Computed values

| Formula | Symmetry | System | Theory | Remark | Result |
|---|---|---|---|---|---|
| carbon | Fd-3m, #227 | complex of substitutional arsenic and a native carbon interstitial (As_C–C_i), charge 0, spin 1/2, about Cs symmetry, nucleus: C with 3 C at 1.40 to 1.45 Å and 1 As at 1.81 Å, 1.4 Å from the atom with the most spin | HSE06 | its atoms moved far from the named sites | isotropic ¹³C hyperfine coupling a -29.1 MHz; axial ¹³C hyperfine coupling b (A∥ = a + 2b) -1.38 MHz; net spin on the atom (in its Voronoi cell) 0.000 electrons; net s spin on the atom (in its PAW sphere) -0.004 electrons; net p spin on the atom (in its PAW sphere) -0.018 electrons |
| 4H-carborundum | P63mc, #186 | complex of an aluminum-for-silicon substitution and a boron-for-carbon substitution (Al_Si–B_C), 4H polytype, charge +1, spin 1/2, on the hexagonal site of Si and the quasi-cubic site of C, about Cs symmetry, nucleus: C with 4 Si at 1.87 to 1.90 Å, 3.13 Å from the atom with the most spin, mean of 2 alike | DD-PBE0 on HSE06 geometries | this charge is never the stable one; probably depends on the cell's size | isotropic ¹³C hyperfine coupling a 4.11 MHz; axial ¹³C hyperfine coupling b (A∥ = a + 2b) 6.53 MHz; net spin on the atom (in its Voronoi cell) 0.058 electrons |
| alpha-Al2O3 | R-3c | C on Al's site next to Mg on Al's site, charge -1, spin 1/2, about C1 symmetry, nucleus: C with 3 O at 1.37 to 1.41 Å, part of the defect and with the most spin | HSE06 | - | isotropic ¹³C hyperfine coupling a 529 MHz; axial ¹³C hyperfine coupling b (A∥ = a + 2b) 82.1 MHz; net spin on the atom (in its Voronoi cell) 0.710 electrons; net s spin on the atom (in its PAW sphere) 0.082 electrons; net p spin on the atom (in its PAW sphere) 0.411 electrons |
| c-boron nitride | - | complex of a carbon-for-boron substitution and an oxygen-for-nitrogen substitution (C_B–O_N), charge -1, spin 1/2, about Cs symmetry, nucleus: C with 2 N at 1.43 Å and 1 B at 1.58 Å, part of the defect and with the most spin | HSE06 | - | isotropic ¹³C hyperfine coupling a 318 MHz; axial ¹³C hyperfine coupling b (A∥ = a + 2b) 78.0 MHz; net spin on the atom (in its Voronoi cell) 0.668 electrons; net s spin on the atom (in its PAW sphere) 0.056 electrons; net p spin on the atom (in its PAW sphere) 0.418 electrons |